Computed values

the gas-phase ligand exchange GaF3 + SiH(CH3)3 → GaHF2 + SiF(CH3)3 by ωB97X-D3(BJ) => Ga-H distance (new bond in the first product) 1.54 Å, Ga-H Mayer bond order (new bond in the first product) 0.97, Hirshfeld charge on the Ga in the first product 0.68 e, Si-F distance (new bond in the second product) 1.62 Å, Si-F Mayer bond order (new bond in the second product) 1.07, Hirshfeld charge on the Si in the second product 0.45 e